Simulation summary

Q: What does r²SCAN give for BaH8Os [I-4m2]?
A: The density is 5.27 g/cm³, the energy above competing phases is -88 meV/atom and the cohesive energy is 3.26 eV/atom.

Q: What does r²SCAN give for AlK3O8V2 [P-3m1]?
A: The density is 3.17 g/cm³, the energy above competing phases is 7 meV/atom and the cohesive energy is 5.37 eV/atom.